an optimally tuned hybrid (PBE-based, with a spin-orbit correction) predicts that Sr<sub>2</sub>OsH<sub>6</sub> (Fm-3m, cubic) has a calculated energy difference ΔE<sub>g</sub> between the smallest direct and fundamental band gaps using the optimally tuned (OT) hybrid of 0.13 eV.
an optimally tuned hybrid (PBE-based, with a spin-orbit correction) predicts that Cu<sub>2</sub>HgSiSeS<sub>3</sub> (Cm, monoclinic) has a calculated energy difference ΔE<sub>g</sub> between the smallest direct and fundamental band gaps using the optimally tuned (OT) hybrid of 0.00 eV.